cubic vacancy-ordered double perovskite Rb2SnI6, +2.4% (001) biaxial strain, out-of-plane dimension fixed
functional: GGA-PBE
E(ε) − E(0): 2.552 meV per atom
avg. in-plane stress (+ = tension): 0.349 GPa

orthorhombic NiGe, applied [010]–[001] shear of +4.5%
functional: PET-MAD-S 1.6 (machine-learned potential)
E(ε) − E(0): 5.420 meV per atom
shear stress σ_s: 2.904 GPa

HfZrGeSiO8 (#82), +2.25% uniaxial deformation along [100]
functional: PET-MAD-S 1.6+D3(BJ) (machine-learned potential)
E(ε) − E(0): 4.945 meV per atom
uniaxial stress (tension positive): 7.093 GPa

CaBe2Ge2-type SrPt2As2, -1.6% (100) biaxial strain
functional: GGA-PBEsol
remark: doubtful
E(ε) − E(0): 4.737 meV per atom

Ag6InSn (P4/mmm), -1% uniaxial strain along [001]
functional: SevenNet-0 (machine-learned potential)
E(ε) − E(0): 0.189 meV per atom
uniaxial stress (tension positive): -0.311 GPa

AgAl (#166), -3% uniaxial deformation along [1-100]
functional: MACE-MPA-0 (machine-learned potential)
E(ε) − E(0): 2.880 meV per atom
uniaxial stress (tension positive): -1.901 GPa

CdHgZn3S5 (R3m), -0.75% biaxial strain in the (11-20) plane
functional: SevenNet-0 (machine-learned potential)
E(ε) − E(0): 0.763 meV per atom
avg. in-plane stress (+ = tension): -0.717 GPa

Sc2InGaO6 (#146), applied [0001]–[11-20] shear of +4.5%
functional: MACE-MPA-0 (machine-learned potential)
E(ε) − E(0): 5.150 meV per atom
shear stress σ_s: 3.112 GPa